DFT results

An O atom (neighbours Ga at 1.83 Å (which has 3 O), Ga at 1.85 Å (4 O), Ga at 1.85 Å (4 O); 3.69 Å from the defect) at an O vacancy holding one H (charge 0; as H on metal; the missing O was bonded to 3 Ga; nearest metals Ga at 1.7 Å, Ga at 1.8 Å, Ga at 2.4 Å, Ga at 3.0 Å and Ga at 3.2 Å) in non-crystalline Ga2O3 was studied in LAK on r2SCAN geometries (remark: not checked against measurements; a learned potential made the glass; this form is never the stable one in HSE06), where its one-third of the trace of the ¹⁷O hyperfine tensor equals -55.6 MHz, its ¹⁷O hyperfine coupling A_xx (smallest-magnitude principal value) equals -40.0 MHz, its intermediate-magnitude principal component of the oxygen-17 hyperfine interaction equals -40.2 MHz and its ¹⁷O hyperfine principal value (largest in magnitude) equals -86.4 MHz. An O atom (neighbours Zn at 1.88 Å (which has 4 O), Zn at 1.99 Å (5 O), In at 2.09 Å (6 O), In at 2.21 Å (6 O); 2.34 Å from the defect) at interstitial H (charge 0; as H on metal; nearest metals Zn at 1.8 Å, Ga at 2.0 Å, Zn at 2.7 Å, In at 3.1 Å and Ga at 3.1 Å) in a-InGaZnO4 cooled at a rate of 270 × 10¹² K/s was studied in LAK on r2SCAN geometries (remark: a learned potential made the glass; the structure isn't a minimum in HSE06; this form is never the stable one in HSE06), where its one-third of the trace of the ¹⁷O hyperfine tensor equals -37.1 MHz, its ¹⁷O hyperfine coupling A_xx (smallest-magnitude principal value) equals -18.8 MHz, its intermediate-magnitude principal component of the oxygen-17 hyperfine interaction equals -19.2 MHz and its ¹⁷O hyperfine principal value (largest in magnitude) equals -73.3 MHz.